NaNi4As3 (P4/mmm) was studied in r²SCAN, where its v_F (rms) equals 4.55 10⁵ m/s, its plasma frequency along the a axis equals 5.22 eV, its b-axis plasma frequency equals 5.22 eV and its c-axis plasma frequency equals 3.28 eV.

the (010) CsYCdSe3 surface (Cmcm, no. 63) was studied in r2SCAN+rVV10, where its E_surf equals 0.3 J m⁻².

Within r²SCAN, the (10-12) NiAs2O6 surface (P-31m, no. 162) is found to have an E_surf of 0.9 J m⁻².

Within r2SCAN, with independent particles, Ta5Mn3 (P4/mmm, no. 123) is found to have an extinction coefficient κ of the film at a wavelength of 365 nm of 3.67 and a film n at 365 nm of 2.83.

Within r2SCAN+U, galaxite (manganese aluminate) is found to have a MFP above which phonons contribute half of κ_L at room temperature from the Boltzmann transport equation with r²SCAN+U of 57.3 nm and a r2SCAN+U BTE 4ph share of heat-carrying phonon scattering at room temperature of 3.0 %.

MgHgSeS (P3m1, no. 156) was studied in strained cells' levels (r2SCAN, without spin-orbit coupling), where its DP constant for holes equals 1.7 eV.

Within r2SCAN+rVV10, the (211) In2GeSe surface (I-42d, no. 122) is found to have an E_surf of 0.7 J m⁻².

Within r²SCAN, stannite Cu2ZnGeSe4 (I-42m) is found to have a phonon MFP at 50% of cumulative κ_L at room temperature from the Boltzmann transport equation with r2SCAN of 164.9 nm and a four-phonon contribution to the total scattering rate of heat-carrying phonons at room temperature (BTE, r2SCAN) of 15.0 %.

Within r²SCAN, HfZr3O (P-1, no. 2) is found to have an atomic volume of 19 Å³ per atom.

germanium monoxide (P212121, no. 19) was studied in Boltzmann equation in r2SCAN, where its fraction of the phonon thermal conductivity carried by interband tunneling at room temperature (r2SCAN BTE) equals 8.91 %, its ratio of maximum to minimum directional lattice thermal conductivity at room temperature from the Boltzmann transport equation with the r2SCAN functional equals 1.05, its r2SCAN BTE phonon thermal conductivity κ_ph in the direction of poorest heat conduction at room temperature equals 2.59 W/(m K), its mean phonon Γ/ω at room temperature (r2SCAN BTE) equals 2.81 % and its lattice thermal conductivity (κ_xx + κ_yy + κ_zz)/3 at room temperature (r2SCAN, BTE) equals 2.64 W/(m K).

CaAl9HfO15(BO3) (P63/m, no. 176) was studied in r²SCAN, where its rigidity modulus equals 131 GPa and its E-modulus equals 328 GPa.

Within r²SCAN, Dy6NpO12 (R-3) is found to have a rigidity modulus of 65 GPa and an E-modulus of 171 GPa.